Simulation summary

1. bare Mo(110), reaction MoCl5 → MoCl5* (between the inhibitors) at a full inhibitor layer of pivalic acid (bound by tBuCOOH → C5H9O* + O* + ½ H2; 2.6 per nm²), 1.54 nm² cell: rev-vdW-DF2//r²SCAN+rVV10 (remark: not checked against measurements; other bonds change too) reaction energy to the adsorbed products, relative to the separated reactants -1.34 eV
2. CHCHCHCHC* + O* → CCHCHCHC* + OH* on Ru(10-15): RPBE//rev-vdW-DF2 (remark: not checked against measurements) reaction energy relative to isolated adsorbed species, without coadsorbate interactions -0.42 eV
3. bare α-quartz SiO2(0001), closed by siloxane bridges, reaction Hf(NEtMe)4 → Hf(NEtMe)3* + NEtMe* (dissociative adsorption), periodic surface cell, 1.44 nm²: RPBE//r²SCAN+rVV10 (remark: not checked against measurements; may be largely strain) reaction energy with the separated reactants as the zero of energy, to the product 4.54 eV